DFT results

MgO (No. 225), Y(Mg) defect, +1 charge state, 1 × 10²⁰ defects per cm³, excluding phonon scattering by free carriers | HSE06 (partly with r2SCAN force constants) + T-matrix and Boltzmann transport (remark: the same calculation in r2SCAN missed its lab check on dopants that give free carriers; the defect's scattering is probably a little low) | phononic thermal conductivity kph at 200 K 59.0 W/m·K | phononic thermal conductivity kph at 400 K 30.9 W/m·K | phononic thermal conductivity kph at 600 K 20.6 W/m·K
gas-phase dissociative ionization e⁻ + TeH(OSiMe3) → Te(OSiMe3)⁺ + H + 2 e⁻ | ωB97M-V//ωB97X-D3(BJ) (remark: not checked against measurements) | 0 K thermochemical limit for the reaction 10.49 eV
gaseous c-C4H2F6, name: 1,1,2,2,3,3-hexafluorocyclobutane | binary-encounter-Bethe (BEB) theory on Hartree-Fock orbitals with an ωB97M-V threshold (remark: not checked against measurements; its ionization threshold is unsure) | total EI cross section (12 eV) 0.00517 Å² | total EI cross section (15 eV) 0.182 Å² | total EI cross section (20 eV) 0.991 Å² | total EI cross section (30 eV) 4.28 Å² | total EI cross section (50 eV) 8.52 Å² | total EI cross section (70 eV) 10.5 Å²
gas-phase reaction SiH3(SiMe3) → SiH2 + SiHMe3 | ωB97M(2)//ωB97M-V (remark: the same calculation in ωB97M-V missed its lab check; the saddle lies below the separated products) | one-step enthalpy of the transition state relative to the reactants at 298 K 161.2 kJ mol⁻¹
the gas-phase reaction Si(CH3)3(N(CH3)2) + SiH3OH → Si(CH3)3(OSiH3) + HN(CH3)2, second reactant: a molecular model of a lone silanol, in its smallest model; surface modeled: silica | r2SCAN-D4//ωB97X-D3(BJ) (remark: not checked against measurements) | H(products) − H(reactants) at 298 K -70.9 kJ mol⁻¹
Mo(110)-(2×1) with 0.5 ML of O in threefold hollow sites, surface Mo atom (bonded to 2 O, H and 10 Mo; 1.1 Å below the adsorbate-free surface's top heavy atom) beside the adsorbed product of the step NH3 → NH2* + H* (NH3 dissociates at a bond to H), coverage = 0.89/nm2 | RPBE ΔSCF on r2SCAN+rVV10 geometries (remark: the product may have lower forms) | Mo 3d5/2 XPS peak position on a Fermi-referenced binding-energy scale calibrated with one measured line 228.24 eV | XPS chemical shift of Mo 3d5/2 from the substrate component 0.35 eV
gaseous AsH2I, name: iodoarsine | ωB97M-V//ωB97X-D3(BJ) (remark: not checked against measurements) | adiabatic electron affinity (AEA) 1.32 eV
Cl-terminated Si(100)-(2×1) (initially one Cl per dimer atom) with 3.4 Cl atoms per nm² replaced by F, recoil ejection of F from the surface, 6.889 eV F recoil perpendicular to and away from the surface, site 0.42 Å below the outermost atom, 1 F–Si surface bond, cell area 1.18 nm², 0 K, one run | r2SCAN molecular dynamics | elevation of F relative to its starting height at an elapsed time of 6.74 fs 0.53 Å | elevation of F relative to its starting height at an elapsed time of 14.9 fs 1.06 Å | elevation of F relative to its starting height at an elapsed time of 25.32 fs 1.59 Å | elevation of F relative to its starting height at an elapsed time of 36.3 fs 2.02 Å | elevation of F relative to its starting height at an elapsed time of 52.45 fs 2.53 Å | elevation of F relative to its starting height at an elapsed time of 71.13 fs 3.04 Å
Sb (single atom) / free-standing pristine 1L 1T-SnS2 | r2SCAN+rVV10 (remark: this method missed its lab check; may not be converged) | E_sheet + E_free atom − E_sheet+atom at the most stable site 0.83 eV | relative energy of the permeation transition state (reference: isolated atom) 2.44 eV | formation energy at the most stable site, referenced to bulk Sb 1.96 eV | transition-state energy for passing through the sheet, relative to bulk Sb 5.23 eV
amorphous mixed oxide of indium, gallium and zinc in the atomic proportions 2:1:3, In atom (bonded to 6 O at 2.12 to 2.35 Å), defect-free, melt-quenched sample 1 | HSE06 on r2SCAN geometries (remark: such values missed their lab check, which had only other elements; a learned potential made the glass) | ¹¹⁵In quadrupolar coupling constant C_Q 238 MHz
the aqueous cleavage of the Hf-O bond of HfF3-OSi(OH)3 (a cluster model of a silicate of Hf) by HF, 3 further explicit waters, etchant at 1 mol/L, a path on which the metal first binds the new group | LC-ωPBE-D3(BJ)/SMD//B3LYP-D4 (remark: this method missed its lab check; the metal has fewer neighbors than in many solids, so may react far more easily than its film; the metal may hold too few waters; ωB97M-V's barriers on metals are below measured ones; forms with a further bridge, which can be much lower, were left out) | Δ‡G at 25 °C (greatest increase from the reactants or any preceding local minimum) 40.9 kJ mol⁻¹ | decadic logarithm of the Eyring–Polanyi rate per bond in s⁻¹ at 25 °C with etchant at 1 mol dm⁻³ 5.6
NbN (No. 187) | r2SCAN | bulk modulus B (uniform strain, no internal relaxation) 333 GPa
the reaction SiOH* → OH* + Si* on W(110) | RPBE//rev-vdW-DF2 | activation barrier relative to the adsorbed reactant 1.00 eV
SiH2Br2 adsorbed on Si-terminated C54-TiSi2(111) | optB88-vdW//rev-vdW-DF2 (remark: the same calculation in rev-vdW-DF2 missed its lab check on binding energies; some starts fell apart, so it may be short-lived) | harmonic-oscillator adsorption free energy at 10 Pa, 200 °C 0.67 eV | harmonic-oscillator adsorption free energy at 10 Pa, 300 °C 0.93 eV | harmonic-oscillator adsorption free energy at 10 Pa, 400 °C 1.18 eV
aqueous cleavage of the Si-O bond of SiF3-OSO2OH (a cluster model of SiO2 in sulfuric acid) by water, pure water, 3 explicit water molecules added, via the associative pathway | PBE0-D3(BJ)/SMD//B3LYP-D4 (remark: this method missed its lab check) | Δ‡G at 25 °C (greatest increase from the reactants or any preceding local minimum) 17.0 kJ mol⁻¹ | log10 k (Eyring, per bond, k in s⁻¹, 25 °C, pure water) 9.8
Lu,Ta-codoped polar orthorhombic Hf0.5Zr0.5O2 (Pca2₁) with 6.25% Lu and 6.25% Ta on the cation sites, cell and ions relaxed to zero stress, single Hf14Zr14Lu2Ta2O64 SQS cell | LDA (remark: not checked against measurements) | polycrystalline bulk modulus in the Hill approximation 229 GPa | Hill-averaged shear modulus 113 GPa
a-Al2O3/a-InGaZnO4 stack, model's 3 O atoms bonded to two Al and one Ga in the amorphous Al2O3 in a stack | PBEsol on HSE06 geometries (remark: atoms' shifts narrowly missed their lab check; one small model of the interface; the band offset between the layers probably has the wrong sign) | ⟨ΔEB⟩ of O 1s (initial state, zero at the mean line inside the amorphous InGaZnO4) -0.82 eV | lower end of the range of initial-state O 1s binding energy shifts from the average line inside the amorphous InGaZnO4 -1.29 eV | maximum initial-state O 1s core-level shift relative to the mean line inside the amorphous InGaZnO4 -0.09 eV
gaseous Ti(NMe2)2, name: bis(dimethylamido)titanium | ωB97X-D3(BJ) | Hirshfeld charge q(Ti) 0.33 e | net Hirshfeld charge of each dimethylamido group -0.17 e | Hirshfeld spin population on the Ti atom 1.90 | ρ_spin(Hirshfeld) per NMe₂ ligand 0.05
reaction Mo(N(CH3)2)(NH)* → Mo(HN(CH3)2)N* on Mo/N-terminated β-Mo2N(001) | harmonic transition-state theory on r2SCAN+rVV10//rev-vdW-DF2 (remark: the same calculation in rev-vdW-DF2 missed its lab check on barriers) | log10(kf/s⁻¹) at 200 °C -9.9 | log10(kf/s⁻¹) at 300 °C -5.7 | log10(kf/s⁻¹) at 400 °C -2.7
reduced-density amorphous InGaZnO4 (ρ = 5.53 g cm⁻³), In atom (neighbours O at 2.06, 2.07, 2.11 and 2.38 Å; H at 1.99 Å; nearest metal Zn at 3.21 Å; 1.99 Å from the defect) at interstitial H (charge -1; as H on metal; nearest metals In at 2.0 Å, In at 2.0 Å, Zn at 2.4 Å, Zn at 2.9 Å and In at 3.1 Å) | HSE06 ΔSCF on r2SCAN geometries (remark: not checked against measurements; a learned potential made the glass; usually not the lowest form at this charge; without the cell's charged background, about 0.2 eV higher per unit of positive charge) | In 3d core-level shift (CLS) from the mean In binding energy in the pristine film 0.00 eV
Al(OH) + F⁻ channel of DEA to gaseous AlF(OH) | B2GP-PLYP-D3(BJ)//ωB97X-D3(BJ) (remark: not checked against measurements) | 0 K thermochemical limit for the reaction 1.29 eV
amorphous In-Ga-Zn oxide (In:Ga:Zn = 1:1:4), O atom (bonded to 1 In, 1 Ga and 2 Zn; 3.66 Å from the defect) at interstitial H (charge -1; as a hydroxyl; nearest metals Zn at 2.4 Å, Zn at 2.5 Å, Ga at 2.5 Å, Ga at 2.8 Å and In at 3.2 Å) | r2SCAN (remark: such values missed their lab check; a learned potential made the glass; it may ionize in a larger cell; metals trap two of the electrons, and in HSE06 such forms are almost never as stable as charge +1; includes a lasting rearrangement of the glass; the sign means little, as η is near 1) | ¹⁷O quadrupolar coupling constant C_Q 2.56 MHz | asymmetry parameter η of the electric field gradient tensor 0.99
Ta5GeB2 (No. 140), r2SCAN-optimized geometry | HSE06 + Boltzmann transport with a constant mean free path (remark: the same calculation in r2SCAN missed its lab check) | ordinary Hall coefficient for B ∥ a and ωcτ ≪ 1 at 295 K (RH < 0 for electrons) 4.44 ×10⁻¹⁰ m³/C | low-field ordinary Hall coefficient RH at 295 K for B ∥ c 4.81 ×10⁻¹⁰ m³/C | directionally averaged low-field Hall coefficient R0 at T = 295 K 4.56 ×10⁻¹⁰ m³/C
aminated (001) monoclinic HfO2 covered by 3.8 bridging NH2 and 3.8 bridging OH per square nanometre, etch step *Hf + *NH2 + HF(g) + NH3(g) → *Hf-F + NH3(g) + NH3(g) (HF turning NH2 into NH3, with NH3 as the proton's relay), cell area 1.06 nm² | transition-state theory on rev-vdW-DF2//r2SCAN+rVV10 (remark: not checked against measurements; a lower path may exist; the products lie above the transition state; the surface is metastable, as it has a lower form) | log10 of the surface reaction rate constant in s⁻¹ at 25 °C, from the adsorbed state 11.2 | log10 of the surface reaction rate constant in s⁻¹ at 250 °C, from the adsorbed state 11.7 | log10 of the surface reaction rate constant in s⁻¹ at 600 °C, from the adsorbed state 11.9